formula; symmetry; method; remark; top zone-centre optical mode [cm^-1]
TiNb3N4; Pm-3m, no. 221; r²SCAN; "has imaginary modes; without LO-TO splitting"; 495
Na2Ta4O11; R-3c, no. 167; r²SCAN; without LO-TO splitting; 893
ErCo(CN)6; P63/mmc, no. 194; r²SCAN; without LO-TO splitting; 2267
Ca2LaVN4; Pmn21, no. 31; r²SCAN; without LO-TO splitting; 793